DFT results

[PBEsol] tetragonal Fe₃O₄ in #141: average DOS within approximately ±0.4 eV of the Fermi level = 0.872 states/eV per atom, DOS spin polarization near E_F = -93.55 %
[r2SCAN+SOC] Sc4CdGa11 in Ama2, far pair: average DOS within approximately ±0.4 eV of the Fermi level = 0.322 states/eV per atom
[HSE12] trigonal PtHfSe₂Te₂ in #164: average DOS within approximately ±0.4 eV of the Fermi level = 0.090 states/eV per atom
[HSE06] cubic Ag₂₆Ge in #225: average DOS within approximately ±0.4 eV of the Fermi level = 0.239 states/eV per atom